Computed values

| Formula | Symmetry | System | Theory | Result |
|---|---|---|---|---|
| RhPt | I41/amd, #141 | - | hybrid DFT (HSE06) | average DOS within approximately ±0.4 eV of the Fermi level 1.185 states/eV per atom |
| MgBrAt | C2/m, #12 | two-dimensional structure, 1 layer | HSE06+D3 | me* 0.26 mₑ |